transition-state theory on rev-vdW-DF2//r2SCAN+rVV10 gives the reaction C6H15OSi* + H* → C6H16OSi at a full inhibitor layer of butyl(dimethylamino)dimethylsilane (bound by SiMe2(nBu)(NMe2) + H* → SiC6H15* + C2H7N; 2.7 per nm²) on amorphous Al2O3 with 7.2 OH/nm² (surface cell area 1.11 nm²) (remark: r2SCAN+rVV10 missed its lab check on layers' densities and losses; one patch of a glass that a learned potential made; the slab has a lower form) an Arrhenius Ea of the forward reaction at 250 °C of 0.25 eV, a log10 of the forward reaction rate constant in s⁻¹, T = 250 °C of 10.4, a log10(k_−1/s⁻¹) for the reverse step at 250 °C of 12.3, an Arrhenius desorption energy E_des of the gaseous product, T = 250 °C of 0.97 eV and a log10(k_des/s⁻¹) of the gaseous product at 250 °C of 10.1.